Computed values

bare (100) face of TiN, P atom (in C4H10O3P; bonded to 3 O and C) of reacted BuPO3H2 (split into C4H10O3P (on Ti) and H (on Ti)), adsorbate coverage of 0.56 per nm²
functional: r2SCAN ΔSCF on r2SCAN+rVV10 geometries
remark: not checked against measurements; other products may be lower
initial-state part of the P 2p3/2 shift (relative to P bonded to 3 O and C in gaseous BuPO3H2, after adding the adsorbate-free surface's work function): -0.90 eV